DFT results

Formula & Space group & Method & ΔHf [eV/atom] \\
\hline
BeCd3SeTe3 & Amm2 & r2SCAN & -0.56 \\